Computed values

| Compound | System | Method | Remark | Result |
|---|---|---|---|---|
| Ni substituting for Si at the (101) twin boundary in MnP-type NiSi | one antisite atom per 1.01 nm² | DFT (r2SCAN) | not checked against measurements; the antisite atom relaxes over 1 Å off that site | segregation energy from a substitutional site in bulk NiSi (negative if bound) (most stable site) -0.28 eV |
| silicon (Si) | substitutional Te, 1 × 10²⁰ cm⁻³ defects in the +1 charge state, 1 unpaired electron each, excluding scattering by free carriers | r2SCAN + T-matrix and Boltzmann transport | this method missed its lab check on dopants that give free carriers; leaves out scattering by the defect's spin or reorientation; sensitive to a small gap between the defect's levels | reduction of the lattice thermal conductivity at 300 K 63 %; added thermal resistivity at 300 K 10 m K/kW |